1. hexagonal TiNbAlC (P-6m2, hexagonal), (11-20) surface plane, 6.2 Å thick layer: PBE surface energy σ 2.53 J/m2
2. monoclinic MgSiO3 (magnesium metasilicate) (C2/m, monoclinic), (100) surface plane, 5.2 Å thick layer: PBE (remark: doubtful: it includes the strain energy of another functional's geometry) surface energy σ 0.80 J/m2
3. monoclinic SnIn (C2/m, monoclinic), (010) surface plane, 8.4 Å thick layer: PBEsol surface energy σ 0.50 J/m2
4. monoclinic ordered Sn0.5Ge0.25Si0.25 (Cm, monoclinic), (010) surface plane, 5.5 Å thick layer: r²SCAN+rVV10 (remark: doubtful: it includes the strain energy of another functional's geometry) surface energy σ 0.54 J/m2
5. trigonal AlBN2 (P3m1, trigonal), (11-20) surface plane, 7.1 Å thick layer: PBEsol surface energy σ 1.18 J/m2
6. rutile vanadium(IV) oxide (P4_2/mnm, tetragonal), (001) surface plane, 7.1 Å thick layer: MACE-MPA-0 (machine-learned potential) surface energy σ 1.36 J/m2
7. rutile MgF2 (P42/mnm), (100) surface, 4.6 Å film: PET-MAD-S 1.6 (machine-learned potential) surface energy σ 0.87 J/m2
8. hexagonal TiWGe (P-62m, hexagonal), (10-10) surface plane, 18.2 Å thick layer: PBEsol surface energy σ 2.35 J/m2
9. CoNi2Al3 (Cmmm), (010) surface, 18.4 Å film: PBE surface energy σ 1.58 J/m2
10. orthorhombic LiSrSb (Pnma, orthorhombic), (010) surface plane, 9.5 Å thick layer: PET-OMAD-S (machine-learned potential) surface energy σ 0.68 J/m2
11. trigonal PdCo2Si6 (P-3m1, trigonal), (10-10) surface plane, 6.5 Å thick layer: r2SCAN surface energy σ 1.79 J/m2
12. PdNiB (Pmn21), (100) surface, 7.7 Å film: SevenNet-0 (machine-learned potential) surface energy σ 1.83 J/m2